DFT results

According to r2SCAN on r2SCAN+rVV10 geometries, Al in place of Ti at the 180° domain wall on (100) in tetragonal BaTiO3 (with a and b clamped to SrTiO3, charge -1, defect at (0.5, 0.5, 0.5) of the non-polar parent's cell, one defect per 65 Å² of wall, wall moving held flat) (remark: not checked against measurements; uncorrected for its images' field, which can attract the wall) has an energy barrier for the domain wall to step through the defect in the easier direction of 0.196 eV, a ΔE‡ of the domain-wall step through the defect, harder direction of 0.196 eV, an overall migration barrier of the domain wall past the defect in the easier direction of 0.320 eV and an Ea for domain-wall motion past the defect (overall, hard direction) of 0.320 eV.
At the a collision-limit estimate on CCSD(T)//PBE0-D3(BJ) level, the gas-phase reaction MgCp(NCO) → MgCp + NCO (remark: not checked against measurements) shows a log10 of the upper limit to the high-pressure-limit rate constant (s⁻¹) at 200 °C of -34.0, a log10 of the upper limit to the high-pressure-limit rate constant (s⁻¹) at 300 °C of -24.9 and a log10 of the upper limit to the high-pressure-limit rate constant (s⁻¹) at 400 °C of -18.4.